Zr₃C₂N, (101̄0) surface slab, ≈8-Å-thick layer, film plane {211} in the underlying cubic frame, outermost C exchanged for B; DFT-r2SCAN; work function Φ 3.93 eV
orthorhombic MoPt₆Ni₅ [Cmmm, orthorhombic], substitutional iron on the platinum site (FePt) (next to 2 Mo, 6 Ni and 4 Pt), 1 in every 18 substituted; DFT-r2SCAN; D(E) averaged from about 0.4 eV below to about 0.4 eV above EF 0.912 states/eV per atom; DOS spin polarization near EF -42.89 %; total spin moment per cell 14.88 Bohr magnetons; max. atomic spin moment ms 3.172 Bohr magnetons
monoclinic Sc₅ZrP₆ [C2/m, monoclinic], neutral phosphorus vacancy defect (VP) (site 2 of 2), relative to the pure elements, supercell of 36 atoms; PET-OMat-S (machine-learned potential); defect formation energy 2.93 eV
monoclinic hafnium trisulfide (HfS₃) [P2₁/m, monoclinic], substitutional bismuth on the sulfur site (BiS) (site 3 of 3), 1 in every 24 substituted; r2SCAN+D3(BJ); substitution energy 4.53 eV
orthorhombic Nb₅Mo(010) surface [Cmmm, orthorhombic], film thickness 20.5 Å; PBEsol+DMFT; largest long-lived d-shell local moment in the paramagnetic state 0.146 Bohr magnetons; maximum instantaneous local moment of a d shell 1.775 Bohr magnetons; QP mass enhancement 1.111
orthorhombic HfZr₇Au₈In₄ [Amm2, orthorhombic]; DFT-r2SCAN; formation energy -0.61 eV per atom
orthorhombic ordered Si₀.₅Ge₀.₂₅Sn₀.₂₅ [Pmm2, orthorhombic], neutral tin-on-silicon antisite defect (SnSi) (site 2 of 4), 32-atom supercell; DFT-PBEsol; D(E) averaged from about 0.4 eV below to about 0.4 eV above EF 0.133 states/eV per atom
Pb2CdSn2S5 [R-3m], (11-20) surface, 4.1 Å film; HSE03; computed minimum vertical band gap 2.188 eV
CsFeI4 [P21/c]; DD-RSH-CAM (remark: not the ground state); computed maximum gap around the Fermi energy 3.676 eV; computed HOMO-LUMO energy gap ΔEHL 3.676 eV; max. atomic spin moment ms 4.285 Bohr magnetons
Pd₄Au₄Ag, (100) surface slab, approximately 8 Å thick, indexed in the unit cell of the ordered structure; DFT (LDA); D(E) averaged from about 0.2 eV below to about 0.2 eV above EF 0.965 states/eV per atom
monoclinic Ta₂SnO₆(010) surface [C2/m, monoclinic], film thickness 7.7 Å; BEEF-vdW; ionization potential (IP) 5.95 eV
Sc4AgAuHgAl [C2/m]; HSE12; computed VBM–CBM gap 0.00 eV
orthorhombic RhPtAl₂ [Cmmm, orthorhombic], neutral platinum vacancy defect (VPt), relative to the pure elements, supercell of 32 atoms; WC (remark: doubtful: it includes the strain energy of another functional's geometry); defect formation energy 1.74 eV
hexagonal Ti₄GaC₂S [P6̄m2, hexagonal], neutral sulfur-on-carbon antisite defect (SC), 32-atom supercell; DFT-r2SCAN; mean outward NN displacement Δr around the defect 0.149 angstrom; maximum atomic displacement in the host lattice 0.165 angstrom
tetragonal YRh₂Sn(100) surface [I4/mmm, tetragonal], film thickness 8.9 Å; DFT-r2SCAN; D(E) averaged from about 0.2 eV below to about 0.2 eV above EF 0.362 states/eV per atom
orthorhombic V₃Ir₅ [Amm2, orthorhombic], substitutional silver on the iridium site (Ag_Ir) (site 2 of 3), 1 in every 20 substituted; PET-OMAD-S (machine-learned potential); substitution energy 1.84 eV